First-principles data

Formula	Functional	Remark	d(Ti–Cl) at the transition state for the bond being cleaved [Å]	Imaginary frequency of the transition state (magnitude, rigid slab) [cm^-1]	Bader charge on the adsorbate in the transition state (net) [e]	Zero-point energy correction to the forward activation energy [eV]
TiCl4(ads) → TiCl3(ads) + Cl(ads) on Ti5Si3(0001) with mixed Si/Ti termination	rev-vdW-DF2	the program warned about an electronic state; it probably has a faster way to split	2.54	8	-0.77	-0.02